Simulation summary

[DFT (PBEsol)] Pd3Ni4 in R3m, rhombohedral, without spin polarization: energy relative to the ferromagnetic start = 64.58 meV per Ni atom
[DFT-LDA] L10 NiPt in P4/mmm, spins alternating (110) planes (remark: doubtful: it includes the strain energy of another functional's geometry): energy relative to the ferromagnetic start = -10.31 meV per Ni atom
[DFT (PBE)] hcp nickel, without spin polarization (remark: doubtful: it includes the strain energy of another functional's geometry): energy relative to the ferromagnetic start = 59.30 meV per Ni atom
[LDA+U] NiWO4 (nickel tungstate) in P2/c, monoclinic, without spin polarization (remark: doubtful: it includes the strain energy of another functional's geometry): energy relative to the ferromagnetic start = 2055 meV per Ni atom
[rSCAN] gamma-nickel orthosilicate, without spin polarization (remark: doubtful: it includes the strain energy of another functional's geometry): energy relative to the ferromagnetic start = 1574 meV per Ni atom
[DFT (PBE)] Ag3CdNiSe4 in P-43m, cubic, without spin polarization (remark: doubtful): energy relative to the ferromagnetic start = 14.89 meV per Ni atom
[AM05] ZnNi2O4 spinel, without spin polarization (remark: doubtful: it includes the strain energy of another functional's geometry): energy relative to the ferromagnetic start = 59.79 meV per Ni atom